{"compound": "RuCoTaSc", "space_group": "P4mm, #99", "method": "r2SCAN", "ΔH_f [eV per atom]": -0.46}